First-principles data

With r²SCAN with HSE06 band edges, we obtain for the point defect P_i in beta-gallium oxide (remark: a lower state may be missing; the host's gap may be too narrow) an ε(-1/+1) − Ev of 3.27 eV and an Ec − ε(-1/+1) of 0.92 eV.

Calculations on the band of the N-H stretch of NH bonded to Hf and Si (one mode per cell) at the reacting site after the step N-H* + HfCl4 → N-HfCl3* + HCl on dimerized Si(100)-(2×1) slab with one Si–NH2 and one Si–H bond per dimer (all Si–NH2 on the same side of the row) (1.2 nm² surface cell) with PBEsol (remark: not checked against measurements; the product may have lower forms) yield a surface-normal component of the infrared intensity per cell of 0.1 km/mol.